Simulation summary

crystal; space group; system; method; remark; result
Fe-Co-Ni-Pt compound Fe₆CoNi₅Pt₂; No. 38; -; PBEsol; -; "density of states within about 0.4 eV of the Fermi level 1.088 states/eV per atom; spin polarisation near the Fermi level -50.94 %; largest spin moment on one atom 2.798 μB"
C15 TiCo₂; -; arsenic atom occupying a titanium lattice site (As(Ti)), 1 in 8; HSEsol; -; "density of states within about 0.4 eV of the Fermi level 0.473 states/eV per atom; spin polarisation near the Fermi level 5.87 %; net spin moment of the cell 18.42 μB; largest spin moment on one atom 1.836 μB"
MgNi₅Te₆ (magnesium nickel telluride); No. 162; -; r2SCAN; -; "density of states within about 0.4 eV of the Fermi level 0.632 states/eV per atom; shear modulus (Hill average) 25.02 GPa; Young's modulus (Hill average) 68.57 GPa; Poisson's ratio (Hill average) 0.371; longitudinal speed of sound in a polycrystal 3.980 km/s; transverse speed of sound in a polycrystal 1.805 km/s"
Mn-Pt-Ni compound MnPt₄Ni₅; No. 83; neutral missing nickel atom (V(Ni)) (next to 2 Mn, 4 Ni and 6 Pt), 30-atom cell; optPBE-vdW; -; "density of states within about 0.4 eV of the Fermi level 1.390 states/eV per atom; spin polarisation near the Fermi level -10.37 %; net spin moment of the cell 19.89 μB; largest spin moment on one atom 3.362 μB"
Ba₂PdZn₄Ge₃ (barium palladium zinc germanide); No. 21; aluminum atom occupying a zinc lattice site (Al(Zn)) (site 3 of 3), 1 in 12; PBEsol; -; density of states within about 0.4 eV of the Fermi level 0.308 states/eV per atom
La-Cu-Zn compound LaCu₂Zn₂; No. 139; neutral zinc-on-lanthanum antisite defect (Zn(La)), 25-atom cell; PBEsol; -; density of states within about 0.4 eV of the Fermi level 0.564 states/eV per atom
Ba2S; P4/nmm; P substituting for S, 1 in 8; r2SCAN+SOC; -; density of states within about 0.4 eV of the Fermi level 0.719 states/eV per atom
Ag5InSn; P4/mmm; Ge substituting for Sn, 1 in 4; r2SCAN+D3(BJ)-ATM; doubtful; density of states within about 0.4 eV of the Fermi level 0.342 states/eV per atom
Ca-Pd-Ag compound Ca₃Pd₂Ag₇; No. 12; -; HISS; -; density of states within about 0.4 eV of the Fermi level 0.314 states/eV per atom
MoPt₂Si₃ (molybdenum platinum silicide); No. 26; neutral platinum-on-silicon antisite defect (Pt(Si)) (next to 4 Mo and 2 Pt), 24-atom cell; r2SCAN; -; density of states within about 0.4 eV of the Fermi level 0.337 states/eV per atom
La-Ni-Cu compound LaNi₆Cu₆; No. 12; neutral missing nickel atom (V(Ni)) (10-fold site), 26-atom cell; PBEsol; -; density of states within about 0.4 eV of the Fermi level 0.821 states/eV per atom
Zr₃O (zirconium oxide); No. 163; -; PBEsol; -; density of states within about 0.4 eV of the Fermi level 0.581 states/eV per atom
Ti-Mo-Al compound Ti₄Mo₃Al₉; No. 123; vanadium atom occupying a titanium lattice site (site 2 of 3), 1 in 8; r2SCAN-L; -; density of states within about 0.4 eV of the Fermi level 0.633 states/eV per atom
Ta-W compound Ta₃W; No. 123; -; HSE06; -; "density of states within about 0.4 eV of the Fermi level 0.879 states/eV per atom; shear modulus (Hill average) 70.70 GPa; Young's modulus (Hill average) 192.2 GPa; Poisson's ratio (Hill average) 0.359; longitudinal speed of sound in a polycrystal 4.310 km/s; transverse speed of sound in a polycrystal 2.020 km/s"
Hf₄ZrSe₈Te₂; No. 156; neutral missing hafnium atom (V(Hf)) (site 2 of 4), 45-atom cell; r2SCAN+D3(BJ)-ATM; -; density of states within about 0.4 eV of the Fermi level 0.137 states/eV per atom
UCo₂Si₂ (uranium cobalt silicide); No. 69; -; LDA; -; "density of states within about 0.4 eV of the Fermi level 1.774 states/eV per atom; largest spin moment on one atom 1.130 μB"